Crystal, Case, Theory, Remark, Result
a free-standing (010) film of 6 cation layers cut from polar orthorhombic (Pca21) ZrO2, "polar axis c, 2×1 cell, bare, doped with 1 La for Zr and 1 interstitial H per 54 Å² cell, dopants in the middle layers", one-shot HSE06 on r2SCAN+rVV10 orbitals and geometries, not checked against measurements; the doped film is only metastable; the k-mesh can miss a band edge, "IE (higher-E_vac face) 8.81 eV; depth of the valence band maximum below the lower of the two surface vacuum levels 8.24 eV; electron affinity (E_vac − EC), higher-E_vac face 3.93 eV; electron affinity Eea of the termination with the lower vacuum energy 3.36 eV; computed VBM–CBM gap (counting any surface states) 4.88 eV"
"free-standing Hf0.5Zr0.5O2 slab (parent phase: monoclinic P21/c, orientation: (110), cation layers: 8)", "hafnium and zirconium occupying alternate planes, 1 NH3 added to each face of the 38 Å² cell", r2SCAN+rVV10, the same calculation in HSE06 missed its lab check; sensitive to the arrangement of H; the k-mesh can miss a band edge, ionization energy from the bulk VBM at the surface with the higher vacuum level 4.94 eV; bulk-referenced IP of the surface with the lower vacuum energy 4.77 eV
"freestanding (011)-oriented HfO2 thin film 8 cation layers thick, cut from the ferroelectric orthorhombic Pca2_1 phase", "polar axis [001], replacements of 3 O by 2 N, 1 per side per 37 Å² cell", one-shot HSE06 on r2SCAN+rVV10 orbitals and geometries, this method missed its lab check; the k-mesh can miss a band edge, ionisation energy I from bulk Ev at the surface with positive bound charge 7.25 eV